A neutral vanadium-on-Ir antisite in vanadium iridium carbide V2IrC (P63/mmc) (32-atom cell) was studied in GGA-PBEsol, where its average DOS within approximately ±0.4 eV of the Fermi level equals 0.665 states/eV per atom.
Y3PtGa3 intermetallic (P-1) was studied in HSE12, where its average DOS within approximately ±0.4 eV of the Fermi level equals 0.380 states/eV per atom.
Within r²SCAN, Ti-site As in Ti3Sn intermetallic (Pm-3m) (1 in 24) is found to have an average DOS within approximately ±0.4 eV of the Fermi level of 1.249 states/eV per atom.
Nb-site Hf (8-fold site) in niobium silicide Nb5Si3 (P63/mcm) (5% Hf) was studied in GGA-PBEsol, where its average DOS within approximately ±0.4 eV of the Fermi level equals 0.729 states/eV per atom.
Within MS2, Sn-site Bi in SnSeTe (Pnma) (1 in 8) is found to have an average DOS within approximately ±0.4 eV of the Fermi level of 0.260 states/eV per atom.
Within OFR2, Ag-site Hg in Mg3La4Ag intermetallic (P4/mmm) (1 in 4) is found to have an average DOS within approximately ±0.4 eV of the Fermi level of 1.073 states/eV per atom.
Within rev-vdW-DF2, Hg substituting for Ga (3-fold site) in Ba5Ga5Sn (P-6m2) (1 in 20) is found to have an average DOS within approximately ±0.4 eV of the Fermi level of 0.418 states/eV per atom.
Ag-site Li in CaAg2In5 intermetallic (Immm) (1 in 6) was studied in N12, where its average DOS within approximately ±0.4 eV of the Fermi level equals 0.342 states/eV per atom.